DFT (r2SCAN) gives aluminum on the indium site with added hydrogen near the interface of a-HfO2 on a-In2O3 (6.7 Å into the amorphous In2O3 from interface 1) (remark: one site in one model; not checked against measurements) a binding energy of H relative to interstitial H at 4.9 Å into the amorphous In2O3, positive for bound, E_F at the a-In2O3 VBM of -0.33 eV, a H dissociation energy to interstitial H 4.9 Å into a-In2O3, E_F at mid-gap of a-In2O3 of -0.33 eV and a binding energy relative to interstitial H 4.9 Å into amorphous In2O3, bound positive, Fermi level at the amorphous In2O3 conduction band edge of -0.33 eV.